Simulation summary

Crystal & Space group & Case & Method & Remark & Result \\
\hline
4H-SiC & - & Ni-for-Si substitution (NiSi), 4H polytype, hexagonal (h) Si site, charge -1, 3 unpaired electrons, no free-carrier scattering, averaged over directions & HSE06 (partly with r2SCAN force constants) + T-matrix and Boltzmann transport & the same calculation in r2SCAN missed its lab check on dopants that give free carriers; the defect's scattering is probably a little low; leaves out scattering by the defect's spin or reorientation; from a small supercell, whose images affect the defect strongly & phonon thermal conductivity at 300 K and a defect density of 1 × 10¹⁷ cm⁻³ 470 W m-1 K-1; lattice thermal conductivity (LTC) with 1 × 10^18 defects/cm^3 at T = 300 K 459 W m-1 K-1; phonon contribution to the thermal conductivity at 300 K with 1 × 10¹⁹ defects per cm³ 390 W m-1 K-1; κ_latt(300 K) at a defect concentration of 1×10²⁰ cm⁻³ 235 W m-1 K-1; 300 K lattice thermal conductivity at a defect density of 1E21 cm-3 108 W m-1 K-1 \\
wurtzite AlN & P63mc & V on Al's site, charge +2, no free-carrier scattering, 1e20 defects/cm³ & PBEsol (partly with r2SCAN force constants) + T-matrix and Boltzmann transport & the same calculation in r2SCAN missed its lab check on dopants that give free carriers; the defect's scattering is probably a little low & κ_lat perpendicular to c at 300 K 199 W m-1 K-1; lattice contribution to the thermal conductivity in the c direction at 300 K 179 W m-1 K-1 \\